Calculated properties

(101) surface of α-cristobalite SiO2 with a single-silanol density of 4.9 nm⁻², O atom (in C12H29HfO4; bonded to H, C and Hf; donating an H bond to O) of reacted Hf(OiPr)4 (turned into C12H29HfO4 (with H from the slab, on O)), coverage 0.61 × 10¹⁴ cm⁻² by r2SCAN+rVV10 (remark: other products may be lower) => O–H bond length 0.97 Å, O–C bond length 1.46 Å, O–Hf bond length 2.31 Å, length of the hydrogen bond donated to oxygen, measured between H and the acceptor 1.97 Å, Δz above the uppermost heavy atom of the adsorbate-free surface 1.0 Å
Σ29 (730)[001] symmetric tilt grain boundary in bcc Fe by r2SCAN (remark: r2SCAN probably overstates its magnetism) => minimum Fe-Fe distance 2.35 Å
first transition state in the aqueous cleavage of the Mo-O bond of MoO2(OH)-OMoO2OH (a cluster model of MoO3) by two HF, 3 further explicit waters, etchant at 1 mol/L, its parts already together, a path on which the metal first binds the new group; at this point: Mo-F forms by B3LYP-D4/C-PCM => Mo–O_LG distance (LG: leaving group) 1.865 Å, modulus of the imaginary frequency ω_i 65 cm^-1, d(Mo–F) of the forming bond 2.917 Å, angle between the forming bond and the leaving-group bond 81 °
(Al,Ti):Hf0.5Zr0.5O2, tetragonal P42/nmc, 12.5% Al plus 6.25% Ti cation-site substitution with compensating vacancies on 3.12% of O sites, relaxed lattice parameters and positions (zero stress), one Hf13Zr13Al4Ti2O62 SQS, no configurational averaging by r2SCAN (remark: not checked against measurements) => shortest edge length of the pseudo-cubic unit cell 5.042 Å, intermediate pseudocubic lattice constant 5.048 Å, longest pseudocubic lattice parameter 5.231 Å
first transition state in the aqueous cleavage of the Si-Cl bond of SiCl(OH)2-Cl by HF2⁻, 3 further explicit waters, etchant at 1 mol/L, associative path; at this point: Si-F forms by B3LYP-D4/C-PCM => Si–Cl_LG distance (LG: leaving group) 2.129 Å, modulus of the imaginary frequency ω_i 198 cm^-1, d(Si–F) of the forming bond 2.322 Å, angle between the forming bond and the leaving-group bond 173 °
NiAl (space group Pm-3m, No. 221), Mn incorporated on the Ni sublattice by PBEsol on r2SCAN geometries (remark: not checked against measurements) => E_sol(Mn), μ_Mn = E_bulk(Mn), μ_Ni = E_bulk(Ni) 1.32 eV
W in place of one Ru atom 0.7 Å below the Ru(10-10) surface by RPBE on rescaled rev-vdW-DF2 geometries (remark: the same calculation in rev-vdW-DF2 missed its lab check on pure metals) => formation energy of substitutional W on the Ru site (referenced to the elemental solids) -0.41 eV, energy change on moving the impurity to this site from an equivalent site 4.6 Å below the surface -0.17 eV
Ge, defect pair of interstitial O and interstitial O, at the measured lattice, charge 0, atom: O with 2 Ge at 1.79 to 1.81 Å, part of the defect by r2SCAN => QTAIM atomic charge of O in the ground state -1.20 e
bare TiN(100), O atom (bonded to C and Hf, and to Ti of the surface; one of 4 alike) of intact adsorbed Hf(OMe)4, coverage 0.86 per nm² by r2SCAN ΔSCF on r2SCAN+rVV10 geometries (remark: its lab check passed, but had no case like this; the hole is probably overscreened in this small cell) => E_B(O 1s) (E_F = 0, calibrated to one experimental line) 532.53 eV
otherwise hydrogen-terminated Si(110) surface, reaction BH3(g) → BH2* + H* (dissociative adsorption) at two bonded surface atoms (bare Si and bare Si), A = 1.25 nm² per surface cell by rev-vdW-DF2//r2SCAN+rVV10 (remark: not checked against measurements) => reaction energy with the separated reactants as the zero of energy, to the product -2.01 eV
slab of Pca2_1 Hf0.5Zr0.5O2(001) in contact on both sides with the (001) surface of short-circuited rhodium electrodes, monodomain ordered-alloy ferroelectric 8 cation layers thick, fcc Rh constrained to its in-plane lattice, abrupt interfaces, polarization with respect to Fm-3m fluorite by r2SCAN+rVV10 (remark: not checked against measurements) => mean out-of-plane polar cation–anion displacement δ_z in the bulk crystal 0.29 Å
reaction Ti(N(CH3)2)4* → Ti(CH3NCH2)(N(CH3)2)3* + H* on Si-terminated C54-TiSi2(111) precovered with 8.8 Si per nm², in-plane cell area 1.82 nm² by RPBE//rev-vdW-DF2 (remark: the barrier may be far too high, as the path may not begin at the reactant's lowest pose; the search may have missed a lower arrangement of the layer; the reactant is unbound in this method, so this means little) => activation energy from the adsorbed reactant 1.04 eV
reaction Ru(dmbd)* → Ru(CH3C(CH2)C(CH2)CH2)* + H* on Al-terminated RuAl(100), dmbd: 2,3-dimethylbutadiene by harmonic transition-state theory on optB88-vdW//rev-vdW-DF2 (remark: the same calculation in rev-vdW-DF2 missed its lab check on barriers; the barrier may be too low, as DFT didn't follow the whole path) => log10 of the forward rate coefficient in s⁻¹ at 200 °C 3.5, log10 of the forward rate coefficient in s⁻¹ at 300 °C 5.1, log10 of the forward rate coefficient in s⁻¹ at 400 °C 6.2, log10 of the site-normalized backward rate constant in s⁻¹ at unit coverages, 300 °C 7.0
2H-WSe2, defect pair of N incorporated on the Se sublattice and interstitial H, 2H polytype, at the measured lattice, charge 0, atom: W with 1 N at 2.10 Å and 5 Se at 2.53 Å, 2.1 Å from the defect by r2SCAN => QTAIM atomic charge of W in the ground state 1.27 e, W Bader charge variation ΔQ with respect to the perfect lattice 0.17 e
the first transition state in the aqueous cleavage of the Si-N bond of Si(NHSiH3)(OH)2-NHSiH3 (a cluster model of silicon nitride) by F⁻, 3 further explicit waters, etchant at 1 mol/L, associative path; at this point: Si-F forms by B3LYP-D4/C-PCM => Si–N_LG distance (LG: leaving group) 1.717 Å, modulus of the imaginary frequency ω_i 101 cm^-1, d(Si–F) of the forming bond 2.328 Å, angle between the forming bond and the leaving-group bond 81 °
amorphous InGaZnO4, O atom (bonded to 3 In and 1 Zn; to 2 In, 1 Ga and 1 Zn without the defect; 2.34 Å from the defect) at an O vacancy (charge +2; the missing O was bonded to 2 In and 1 Zn; nearest metals In at 2.0 Å, In at 2.1 Å, Zn at 2.8 Å, Zn at 3.5 Å and Ga at 3.6 Å) by r2SCAN (remark: not checked against measurements; a learned potential made the glass; includes a lasting rearrangement of the glass; without the cell's charged background, about 0.2 eV higher per unit of positive charge; with the core hole its sign may differ) => O 1s binding energy shift in the initial-state approximation, relative to the O mean in the pristine film 0.23 eV, initial-state ΔBE(O 1s) vs. the same atom without the defect -0.07 eV
PtAl2 (space group Fm-3m, No. 225), fluorite structure, uniaxial tension along [100], all other stress components relaxed by RPBE (remark: past the first instability in r2SCAN) => true stress σ at a tensile strain of 55% 32.4 GPa, true stress σ at a tensile strain of 57.5% 32.1 GPa, true stress σ at a tensile strain of 60% 31.6 GPa
layered hexagonal GaN doped with 4.17 cat% Lu, held flat, relaxed lattice parameters and positions (zero stress), one Ga46Lu2N48 SQS, no configurational averaging by HSE06 on r2SCAN+rVV10 geometries (remark: this method missed its lab check) => theoretical bandgap energy (counting any defect levels) 2.67 eV
CF4 adsorbate on θ-TaN(0001) with 100% NH occupancy of the next N layer sites, associative (non-dissociative) adsorption at 1.12 nm⁻² by rev-vdW-DF2 (remark: not checked against measurements; an idealized termination) => energy of adsorption, negative when adsorption is favorable -0.15 eV
GaAs (F-43m) with S replacing 1.56% of the As atoms (3.4×10²⁰ cm⁻³), neutral dopants in a periodic supercell, undoped r2SCAN lattice parameters, without SOC by r2SCAN (remark: the same calculation in HSE06 missed its lab check; the Fermi level is uncertain; the sampled k-points may miss some valleys) => Fermi level with the valence band maximum set to zero 1.541 eV, doping-induced increase in optical bandgap 0.658 eV
O_i point defect near the interface of a-HfO2 on a-In3GaZn2O8, in amorphous HfO2, 5.9 Å away from interface 1, relaxed coordination 2 × Hf + 1 × O in charge state +2 and 3 × Hf in charge state -2 by r2SCAN (remark: one site in one model; a metastable level in HSE06; the glass itself may hold the carrier; includes a wider rearrangement of the stack; the defect moves or rebonds away from this site; not converged with the cell's size; the same calculation in HSE06 missed its lab check) => defect level (+2/+1) above E_V of a-In3GaZn2O8 0.97 eV, defect level (-1/-2) above E_V of a-In3GaZn2O8 0.29 eV
MgF2 (space group P4_2/mnm, No. 136), decohesion between adjacent (101) planes, rutile form, two fluorine-terminated surfaces, layer spacing at the cut 1.00 Å before cleavage by r2SCAN => decohesion stress at 1.05 Å opening without atomic relaxation 10.0 GPa, decohesion stress at 1.4 Å opening without atomic relaxation 6.20 GPa, decohesion stress at 1.9 Å opening without atomic relaxation 2.91 GPa, decohesion stress at 2.6 Å opening without atomic relaxation 1.28 GPa, decohesion stress at 3.6 Å opening without atomic relaxation 0.24 GPa
Si(nPr)Cl3 adsorbed on bare Mo(110), coverage 0.89 per nm², reacted: split into SiC3H7 (on Mo) and 3 × Cl (on Mo), 3 Si-Cl bonds opened by rev-vdW-DF2 (remark: the same calculation in r2SCAN+rVV10 missed its lab check; other products may be lower) => reactive chemisorption energy, gas-phase reference (negative = exothermic) -5.46 eV
Ir adatom on suspended graphene with a double vacancy in which 4 of the edge carbons are substituted by N, at its landing site by r2SCAN+rVV10 (remark: this method missed its lab check) => d_⊥ from the sheet mid-plane 0.01 Å